formula & system & functional & remark & result \\
\hline
amorphous SiO2 with 4.1 OH per nm² & band of the Si-O stretch of O bonded to Hf and Si (mixed with the Si-O stretch of OH bonded to Si; the higher in wavenumber of 2 such; one mode per cell) at the reacting site after the step O-H* + (O)2Hf(C5H5)(NMe2)* → (O)3Hf(C5H5)* + HNMe2 (earlier: HfCp(NMe2)3 binds at O-H and loses NMe2 as HNMe2, then the grafted group loses NMe2 as HNMe2 to another O-H), 1.5 nm² cell & r2SCAN+rVV10 & not checked against measurements; one small patch, and a learned potential made the glass; the product may have lower forms & infrared intensity (per cell, field normal to the surface) 280 km/mol \\
bare molybdenum (110) substrate & band of the torsion of CH3 bonded to three Mo (mixed with the rock of CH3 bonded to three Mo; one mode per cell) at the reacting site before the step Me* + H* → CH4 (earlier: CH4 dissociates at a bond to H), cell area 1.1 nm² & rev-vdW-DF2 & not checked against measurements & infrared intensity (per cell, field normal to the surface) 0.0 km/mol \\
hydroxylated m-HfO₂(1̄11) with 2.3 terminal and 2.3 bridging OH groups per nm² & band of the symmetric Mo-F stretch of F bonded to Mo (one mode per cell) at the reacting site before the step O-MoF5* + H2O → O-MoF4(OH)* + HF (earlier: MoF6 binds at O-H and loses F as HF), cell area 1.3 nm² & r2SCAN+rVV10 & not checked against measurements; other bonds also changed, which the equation doesn't show & infrared intensity (per cell, field normal to the surface) 130 km/mol \\
silicon (001) (clean, 2x1 reconstruction) & band of the umbrella of SnH3 bonded to Ge (one mode per cell) at the reacting site after the step SnH4(g) → SnH3* + H* (at neighbouring atoms of two dimers in one row (bare Ge and bare Ge)), cell area 2.4 nm² & r2SCAN+rVV10 & not checked against measurements; the product may have lower forms & infrared intensity (per cell, field normal to the surface) 160 km/mol \\
β-Si3N4(0001) with 6.0 NH2 and 6.0 NH per nm² & band of the skeletal bend at CH bonded to two C (mixed with the C-C stretch of CH bonded to two C; the highest in wavenumber of 3 such; 2 modes per cell) at the reacting site after the step N-H* + SiPh(OMe)3 → N-SiPh(OMe)2* + MeOH, 1.5 nm² cell & DFT (PBEsol) & not checked against measurements; the product may have lower forms & infrared intensity (per cell, field normal to the surface) 1.6 km/mol \\
zinc-blende ZnS(110) with 1 ML of H₂S (one per surface Zn), one-third dissociated into SH and H & band of the bend of SH bonded to three Zn (the lower in wavenumber of 2 such; one mode per cell) at the reacting site after the step S-H* + HfCl4 → S-HfCl3* + HCl, cell area 1.2 nm² & DFT (PBEsol) & not checked against measurements; the product may have lower forms; less sure, as it couples to atoms that were held & infrared intensity (per cell, field normal to the surface) 0.0 km/mol \\
bare iridium (111) substrate & band of the Mo-Cl stretch of Cl bonded to Mo (one mode per cell) at the reacting site before the step MoO2Cl* → MoO2* + Cl* (earlier: MoO2Cl2 dissociates at its bond to Cl), cell area 1.0 nm² & DFT (PBEsol) & not checked against measurements & infrared intensity (per cell, field normal to the surface) 45 km/mol \\
amorphous InGaZnO₄ with 6.9 OH/nm² & band of the symmetric Si-Cl stretch of Cl bonded to Si (mixed with the skeletal bend at Si bonded to two Cl, O and Si; Si-Si stretch of Si bonded to three Cl and Si; the 3rd highest in wavenumber of 3 such; one mode per cell) at the reacting site after the step O-H* + Si2Cl6 → O-Si(SiCl3)Cl2* + HCl (SiCl3 = trichlorosilyl), cell area 1.2 nm² & DFT (PBEsol) & not checked against measurements; one small patch, and a learned potential made the glass; the product may have lower forms; rough, from few k-points & infrared intensity (per cell, summed over both in-plane directions) 1.3 km/mol \\